## gas-phase ligand exchange Ni(CH2CHCH2)Cp + Al(C2H5)3 → Ni(C2H5)Cp + Al(CH2CHCH2)(C2H5)2
ωB97X-D3(BJ) results
d(Ni-C) for the reacting bond of reactant 1: 1.94 Å
Mayer bond order in reactant 1 of the Ni–C bond involved in the reaction: 1.96
first reactant's Hirshfeld charge on nickel: 0.10 e
Al–C bond length (reacting bond, second reactant): 1.96 Å
Mayer bond index for the Al-C bond that reacts in the second reactant: 1.03
Hirshfeld charge at the Al center of the second reactant: 0.57 e